Simulation summary

Formula, Symmetry, Method, Remark, Excess enthalpy over a mechanical mixture of Imm2 BeZn2Te3 and Imm2 BeCd2Te3 [meV atom⁻¹]
BeCdTe3Zn, "Cc, no. 9", HSE06 hybrid DFT, doubtful: it includes the strain energy of another functional's geometry, 4.447